Computed values

formula & case & method & remark & result \\
\hline
clean p(2×2)-reconstructed Si₀.₅Ge₀.₅(100) surface with asymmetric dimers & C atom (bonded to O, and to Si of the surface) of intact adsorbed CO, adsorption density 0.82 nm⁻² & r2SCAN+rVV10 & one random arrangement of the alloy & bond length C-O 1.14 Å; bond length C-Si (to the surface) 1.84 Å; height above the adsorbate-free surface's top heavy atom 0.9 Å \\
clean (111) surface of rhodium & C atom (in C3NiO3; bonded to O and Ni, and to Rh of the surface; one of 2 alike) of the adsorbed product of the step Ni(CO)4 → Ni(CO)3* + CO*, adsorption density 1.01 nm⁻² & r2SCAN+rVV10 & the product may have lower forms & bond length C-O 1.17 Å; bond length C-Ni 1.95 Å; bond length C-Rh (to the surface) 1.93 Å; height above the adsorbate-free surface's top heavy atom 2.1 Å \\